First-principles data

With PBE0, we obtain for monoclinic Hf3 O8 Sn1 (P2) a band gap by PBE0 of 6.27 eV.